Calculated properties

formula; space group; method; remark; result
Be4IrAl; F-43m; PBEsol; doubtful; "mean high-frequency relative permittivity 17.75; long-wavelength index of refraction (isotropic average) 4.213"
CaZnBr2; #166; LDA; -; "mean high-frequency relative permittivity 3.548; long-wavelength index of refraction (isotropic average) 1.884; linear birefringence (e-ray index minus o-ray index) -0.105"
FrRbK2OCl2; I4mm; PBEsol; doubtful; "mean high-frequency relative permittivity 2.833; long-wavelength index of refraction (isotropic average) 1.683"
Li2YScSeS3; #6; PBEsol; -; "mean high-frequency relative permittivity 7.003; long-wavelength index of refraction (isotropic average) 2.646"